Compound	Space group	Case	Functional	Remark	Result
perovskite ScGdO3	-	uniaxially strained by +2% along [100]	r2SCAN meta-GGA	-	largest on-site spin moment 6.917 μB; strain energy per atom 3.759 meV atom⁻¹; σ (uniaxial, tension positive) 4.827 GPa
Sc8Si5C	I-4	-	PET-OMat-S (machine-learned potential)	-	formation energy from the elements -0.6 eV/atom
In2ScNaCl6	R3	-	PET-MAD-S 1.6 (machine-learned potential)	-	compression modulus 17 GPa
Al4NSb3	I-42m	uniaxially strained by +4.5% along [110]	r2SCAN-L	-	V/N 23 A^3/atom
V3C2N	Immm	(001) biaxial strain, ε = +1%	HISS	-	density of states N(E) averaged over approximately E_F ± 0.2 eV 0.381 states/eV per atom; strain energy per atom 4.127 meV atom⁻¹; average of the two in-plane principal stresses (tension taken as positive) 7.678 GPa
Ba3P2S8	R-3m	-	WC	doubtful: it includes the strain energy of another functional's geometry	formation energy from the elements -1.3 eV/atom
NiFe2Hf3	P4/mmm	-	HSE06 hybrid DFT	without LO-TO splitting	maximum zone-center phonon frequency (no LO-TO splitting) 250 cm^-1
Zr2Hf2Sc	C2/m	-	r2SCAN+rVV10	-	density of states N(E) averaged over approximately E_F ± 0.4 eV 1.332 states/eV per atom; ΔH_mix relative to ScZr4 (I4/m) and ScHf4 (I4/m) 0.755 meV atom⁻¹
MgCdHgSnO4	Cm	-	r2SCAN meta-GGA	-	mass density 7.242 g/cc; average nearest-neighbor distance ⟨d_NN⟩ 2.063 Å; unit-cell edge length a 11.86 Å; b 3.403 Å; cell length c 5.979 Å; cell angle beta (conventional cell) 98.90 °
PbRu	Pm-3m	-	DFT (PBEsol)	-	calculated E_gap 0.0 eV
Ti3S5Se	R3	-	r2SCAN+D3(BJ)	doubtful: the gap is so narrow that the bands may be crossed or inverted	calculated E_gap 0.0 eV
MgZrGa6	P4/mmm	-	DFT (PBEsol)	-	C33 139.2 GPa; C44 37.49 GPa; Poisson's ratio (Hill) 0.300; speed of sound (longitudinal, polycrystalline) 4.489 km/s; polycrystalline transverse sound velocity 2.398 km/s; Debye temperature from elastic wave velocities 310.2 K
SnZnSb2	I-42d	uniaxially strained by -1% along [110]	PET-MAD-S 1.6+D3(BJ) (machine-learned potential)	without LO-TO splitting	maximum zone-center phonon frequency (no LO-TO splitting) 213 cm^-1
BiInLi2Cl6	R-3	-	DFT (PBEsol)	-	formation energy from the elements -1.3 eV/atom
ZnCdMgS3	P3m1	(0001) biaxial strain, ε = -2.4%	rVV10	-	calculated minimum vertical band gap 1.538 eV
TaGa2AsO8	Cmmm	(010) biaxial strain, ε = -2.4%	r2SCAN meta-GGA	-	distance from As to its farthest first-shell neighbor 1.846 Å; ε_⊥ (normal to the (010) plane) 1.635 %